compound; symmetry; theory; remark; result
Pr₃Si₂O₇Cl₃; P2₁; r2SCAN shifted to the HSE06 gap; 4f levels left out; "photon energy at which the direct absorption coefficient reaches 1 μm⁻¹ 6.47 eV; calculated absorption threshold measured from the band-gap energy 0.13 eV; photon energy at which the direct absorption coefficient reaches 10 μm⁻¹ 6.86 eV; coefficient of direct absorption for 589 nm light 0.00 per μm; ideal PCE at 0.5 μm absorber thickness (direct transitions only) 0.0 %"
K₂NiVSe₄ (potassium nickel vanadium selenide); Fddd; r2SCAN+rVV10; -; "hole eff. mass (a direction) 2.1 m_0; hole effective mass along b 8.6 m_0"
InAl₂As₃ (indium aluminum arsenide); Cc; r2SCAN+rVV10 shifted to the HSE06 gap; -; "static refractive index n(0) 2.99; high-frequency dielectric constant 8.94; index of refraction n for 589 nm light 3.44; Δn(λ → ∞) 0.025; refractive-index anisotropy at 589 nm 0.044; photon energy at which the direct absorption coefficient reaches 1 μm⁻¹ 2.10 eV"
Cu6NiGeS8; F-43m; HSE06; -; "highest Ni on-site moment magnitude within atom-centered spheres 1.44 μ_B; highest Cu on-site moment magnitude within atom-centered spheres 0.16 μ_B; highest S on-site moment magnitude within atom-centered spheres 0.10 μ_B"